Computed values

Compound & Space group & System & Functional & Workfunction [eV] \\
\hline
hexagonal LaTiGe$_{3}$ (10-11) surface & P6$_{3}$/mmc & top layer a half-occupied layer of Ge, then Ti & r2SCAN & 4.38 \\
SrMnRuAs2 & I-4m2 & (101) surface, ending in As over Mn & r2SCAN & 4.01 \\
monoclinic Ca$_{5}$Pt$_{2}$ (001) surface & C2/c & top layer a half-occupied layer of Ca, then Ca and CaPt & r2SCAN & 2.76 \\
La3Co2Al3 & C2/m & (100) surface, ending in Al over La & r2SCAN & 3.18 \\